| compound | symmetry | theory | remark | mean electron mass [electron masses] |
|---|---|---|---|---|
| ordered Mg0.75Hg0.25Te0.75Se0.25 | R3m | mBEEF | doubtful | 0.18 |
| NaCl-type MgSe | - | DFT-HSE06 | doubtful | 0.28 |